According to optB86b-vdW on r2SCAN geometries, Ta diffusion by exchange with a vacancy in Nb4N3 (space group I4/mmm, No. 139) (occupying the Nb lattice site, associated with a missing Nb atom) (remark: not checked against measurements; activation energies built on it missed their lab check) has an in-plane migration barrier, (001) plane of 3.38 eV, an upper bound on the migration barrier for three-dimensional diffusion of 4.46 eV and an E_saddle,max (solute hops) − E_min (solute–vacancy pair) of 3.38 eV. At the RPBE on r2SCAN geometries level, Mo diffusion by exchange with a vacancy in ZrC (zirconium carbide) (space group Fm-3m, No. 225) (occupying the Zr lattice site, associated with a missing Zr atom) (remark: not checked against measurements; a lower path may be missing; activation energies built on it missed their lab check) shows a 3D migration barrier of 5.42 eV and an E_saddle,max (solute hops) − E_min (solute–vacancy pair) of 5.42 eV. At the r2SCAN level, diffusion of the interstitial C along the coincidence interface of Al3Sc(111) with N-terminated wurtzite AlN(000-1) (near-coincidence 4:13 cell, rotated through 13.9°, AlN layer under 3.2% and 3.2% in-plane strain) (remark: this method missed its lab check; an idealized interface) shows a migration activation energy Ea,m parallel to [10-1] of 1.58 eV, a migration activation energy Ea,m parallel to [-12-1] of 1.58 eV, a migration barrier along the easiest direction, referenced to bulk of -0.40 eV and a migration barrier in the easiest direction minus the bulk's, plus the segregation energy of -1.72 eV. At the RPBE level, diffusion of the pair of substitutional Ni and a vacancy on Ru sites along the Σ3 (111)[1-10] symmetric tilt grain boundary in CsCl-type RuAl (remark: not checked against measurements) shows a migration activation energy Ea,m parallel to [1-10] of 2.12 eV, a migration activation energy Ea,m parallel to [11-2] of 2.12 eV, a migration barrier along the easiest direction, referenced to bulk of 0.11 eV and a migration barrier in the easiest direction minus the bulk's, plus the segregation energy of -0.65 eV. At the optB86b-vdW on r2SCAN geometries level, Ir diffusion by exchange with a vacancy in NbC (niobium carbide) (space group Fm-3m, No. 225) (occupying the C lattice site, associated with a missing C atom) (remark: not checked against measurements; activation energies built on it missed their lab check) shows a 3D migration barrier of 2.71 eV and an E_saddle,max (solute hops) − E_min (solute–vacancy pair) of 1.88 eV. According to optB86b-vdW on r2SCAN geometries, Cr diffusion by exchange with a vacancy in NiSi2 (nickel disilicide) (space group Fm-3m, No. 225) (occupying the Ni lattice site, associated with a missing Ni atom) (remark: not checked against measurements; activation energies built on it missed their lab check) has a 3D migration barrier of 3.43 eV and an E_saddle,max (solute hops) − E_min (solute–vacancy pair) of 3.43 eV. At the RPBE on r2SCAN geometries level, Ni migration by the vacancy mechanism in Ni2Si (space group Pnma) (self-diffusion, axes b < a < c) (remark: not checked against measurements; activation energies built on it missed their lab check) shows an in-plane migration barrier, (100) plane of 0.99 eV and an upper bound on the migration barrier for three-dimensional diffusion of 1.24 eV. According to RPBE on r2SCAN geometries, Re diffusion by exchange with a vacancy in NbSi2 (niobium disilicide) (space group P6222, No. 180) (occupying the Nb lattice site, associated with a missing Nb atom) (remark: not checked against measurements; activation energies built on it missed their lab check) has an energy barrier for migration parallel to [001] of 5.01 eV, an upper bound on the migration barrier for three-dimensional diffusion of 5.16 eV and an E_saddle,max (solute hops) − E_min (solute–vacancy pair) of 5.00 eV. At the RPBE level, vacancy-mediated Sn diffusion on the Nb sublattice in bcc niobium (path: the lowest for long-range travel) (remark: an unconfirmed saddle) shows an activation barrier for hopping of 0.72 eV. According to r2SCAN, diffusion of the pair of substitutional Al and a vacancy on Hf sites along the (100) twin boundary in monoclinic HfO2 (charge -5) (remark: this method missed its lab check; no finite-size charge correction) has a migration activation energy Ea,m parallel to [010] of 3.43 eV, a migration activation energy Ea,m parallel to [001] of 3.05 eV and a migration barrier along the easiest direction, referenced to bulk of -0.11 eV. According to PBEsol on r2SCAN geometries, In migration by the interstitial mechanism in TiSi2 (space group Cmcm) (axes a < c < b) (remark: not checked against measurements; a lower, disordered structure isn't counted) has an in-plane migration barrier, (010) plane of 2.07 eV, a 3D migration barrier of 2.45 eV and a dissolution energy of In at the rate-limiting saddle point (reference: bulk indium) of 7.91 eV. At the optB86b-vdW on r2SCAN geometries level, Zn interstitial migration in Ti2N (dititanium nitride) (space group P42/mnm, No. 136) (remark: not checked against measurements) shows an energy barrier for migration parallel to [001] of 0.10 eV, a 3D migration barrier of 2.65 eV and a dissolution energy of Zn at the rate-limiting saddle point (reference: bulk zinc) of 3.79 eV. At the r2SCAN level, Si diffusion by exchange with a vacancy in AlOs (space group Pm-3m, No. 221) (from substitutional Si on the Os sublattice plus an Os vacancy, the most stable pair having Si on an Al site) (remark: not checked against measurements; an upper bound; activation energies built on it missed their lab check) shows a 3D migration barrier of 2.57 eV and an E_saddle,max (solute hops) − E_min (solute–vacancy pair) of 1.88 eV. According to optB86b-vdW on r2SCAN geometries, Ge interstitial migration in MoP (molybdenum phosphide) (space group P-6m2, No. 187) (remark: not checked against measurements) has an in-plane migration barrier, (001) plane of 1.49 eV, a 3D migration barrier of 1.50 eV, a dissolution energy of Ge at the rate-limiting saddle point (reference: bulk germanium) of 7.20 eV, a true interstitial energy above the ground-state configuration on a host lattice site of 0.99 eV and a migration barrier for purely interstitial diffusion, without occupying a host lattice site of 0.50 eV. According to PBEsol, Si interstitial migration in cubic calcium fluoride (path: the lowest for long-range travel, charge 0) (remark: not checked against measurements) has an activation barrier for hopping of 0.56 eV. According to PBEsol on r2SCAN geometries, W migration by the vacancy mechanism in Ru2Al3 (space group I4/mmm) (on Ru's site, paired with a vacancy of Ru) (remark: not checked against measurements; an upper bound; activation energies built on it missed their lab check) has an in-plane migration barrier, (001) plane of 3.31 eV, an upper bound on the migration barrier for three-dimensional diffusion of 6.84 eV and an E_saddle,max (solute hops) − E_min (solute–vacancy pair) of 2.60 eV. According to optB86b-vdW on r2SCAN geometries, Ir migration by the vacancy mechanism in ZrN (space group Fm-3m) (on N's site, paired with a vacancy of N) (remark: not checked against measurements; activation energies built on it missed their lab check) has a 3D migration barrier of 3.43 eV and an E_saddle,max (solute hops) − E_min (solute–vacancy pair) of 2.60 eV. According to PBEsol on r2SCAN geometries, Cu migration by the interstitial mechanism in TaN (space group P-62m) (remark: not checked against measurements) has an energy barrier for migration parallel to [001] of 2.15 eV, a 3D migration barrier of 2.90 eV, a true interstitial energy above the ground-state configuration on a host lattice site of 0.65 eV and a migration barrier for purely interstitial diffusion, without occupying a host lattice site of 1.50 eV. According to RPBE, diffusion of the pair of substitutional Co and a vacancy on Si sites along the (114)[1-10] symmetric tilt grain boundary in C11b MoSi2 (remark: not checked against measurements) has a migration activation energy Ea,m parallel to [1-10] of 1.93 eV and a migration barrier along the easiest direction, referenced to bulk of 1.36 eV. According to r2SCAN, Be migration by the vacancy mechanism in NbAl3 (space group I4/mmm) (on Al's site, paired with a vacancy of Al) (remark: not checked against measurements; activation energies built on it missed their lab check) has an in-plane migration barrier, (001) plane of 1.28 eV, an upper bound on the migration barrier for three-dimensional diffusion of 1.30 eV and an E_saddle,max (solute hops) − E_min (solute–vacancy pair) of 1.28 eV. According to optB86b-vdW on r2SCAN geometries, Ni migration by the interstitial mechanism in Ta4N3 (space group I4/mmm) (vacancy-ordered rock-salt structure) (remark: not checked against measurements; a lower path may be missing) has an in-plane migration barrier, (001) plane of 4.17 eV, an upper bound on the migration barrier for three-dimensional diffusion of 4.39 eV and a dissolution energy of Ni at the rate-limiting saddle point (reference: bulk nickel) of 6.34 eV. According to PBEsol, diffusion of the pair of substitutional B and a vacancy on Si sites along the (112)[1-10] symmetric tilt grain boundary in C11b WSi2 (remark: not checked against measurements; a lower path may exist) has a migration activation energy Ea,m parallel to [11-1] of 3.02 eV, a migration barrier along the easiest direction, referenced to bulk of 2.34 eV and a migration barrier in the easiest direction minus the bulk's, plus the segregation energy of -0.91 eV. According to PBEsol, diffusion of the B interstitial or interstitialcy along the Σ5 (210)[001] symmetric tilt grain boundary in diamond-cubic Si (charge state +1) (remark: not checked against measurements; no finite-size charge correction) has a migration activation energy Ea,m parallel to [001] of 1.34 eV, a migration activation energy Ea,m parallel to [1-20] of 1.34 eV and a migration barrier along the easiest direction, referenced to bulk of 0.21 eV. At the PBEsol level, in-plane diffusion of the F interstitial within the (110) twin boundary in MnP-type NiSi (remark: not checked against measurements; a path might leave an antisite behind; some host atoms leave their sites in the lowest form) shows a migration activation energy Ea,m parallel to [001] of 1.03 eV, a migration activation energy Ea,m parallel to [1-10] of 1.03 eV, a migration barrier along the easiest direction, referenced to bulk of 0.56 eV and a migration barrier in the easiest direction minus the bulk's, plus the segregation energy of -0.36 eV.